Formula, Space group, System, Method, Result
Zr4Si2CN, P-3m1, -0.75% biaxial strain in the (0001) plane, HSE06, average volume per atom 15.5 Å3/atom
Zn3Sc, Pm-3m, -, r2SCAN, density 6.095 g/cm³; mean distance to the closest neighbouring atom 2.853 Å; lattice parameter a 4.035 Å; ⟨d⟩ from the Sc site to its 12 NNs 2.853 Å
Cu2SiS3, Cmc21, -2% biaxial strain in the (001) plane, r2SCAN, average volume per atom 17.0 Å3/atom
YFrO2, P63/mmc, -, LDA, average volume per atom 18.1 Å3/atom